DFT results

PBE run on half-Heusler VCoSn finished: optical anisotropy Δn (ne − no) = 0.000